Computed values

Rb₂LaBiS₄ (P2/m) by r2SCAN+SOC (remark: doubtful) -> electron band mass 0.55 m₀
BaMg₂S₃ (P-3m1) by PBEsol+D3(BJ) -> electron band mass 0.45 m₀
Ca₂PbWO₆ (C2/m) by HSEsol -> electron band mass 0.47 m₀
SbGaF₆ (R-3) by r2SCAN (remark: doubtful) -> electron band mass 0.71 m₀
Li₂BiSbSe₄ (P2/m) by PBEsol -> electron band mass 0.17 m₀
KZn₂BO₃Br₂ (R32) by r2SCAN -> electron band mass 0.44 m₀
LiHBrI (Pm) by PBEsol -> electron band mass 0.34 m₀
CdGaAsS (R3m) by PBEsol -> electron band mass 0.04 m₀
ordered Sr₀.₇₅Ca₀.₂₅Se₂ (P2) by OFR2 (remark: doubtful) -> electron band mass 0.15 m₀
Zr₂TiSiO₈ (C222) by r2SCAN (remark: doubtful) -> electron band mass 1.32 m₀
Cs₅HBrF₃ (Cm) by r2SCAN -> electron band mass 0.91 m₀
CdAl4As4Te (R3m) by PBEsol (remark: doubtful) -> electron band mass 0.34 m₀
NaCaHgSb (F-43m) by WC -> electron band mass 0.16 m₀
Sr₂CuO₂Cl (R-3m) by r2SCAN -> electron band mass 0.67 m₀
CsMgAuSeS (C2/m) by TASK -> electron band mass 0.48 m₀
CsO₄Br (F-43m) by PBEsol+D3(BJ) -> electron band mass 0.66 m₀
Ca₄Te₃O (Pm-3m) by MS1 -> electron band mass 0.38 m₀
LiAgTe (Cmme) by PBEsol -> electron band mass 0.71 m₀
Ba₂CdSb₂ (Cmc2₁) by r2SCAN -> electron band mass 0.20 m₀
HgIn₂PbCl₄ (C2/m) by r2SCAN -> electron band mass 0.41 m₀
SnPb₃Se₂Te₂ (Fmm2) by r2SCAN (remark: doubtful: the gap is so narrow that the bands may be inverted) -> electron band mass 0.19 m₀
BaCoAsO₆ (P312) by HISS -> electron band mass 3.66 m₀
Al6P2AsSb3 (P3m1) by HISS+SOC -> electron band mass 0.36 m₀
ordered SrZr₀.₅Ti₀.₅N₂ (P4mm) by WC (remark: doubtful) -> electron band mass 0.29 m₀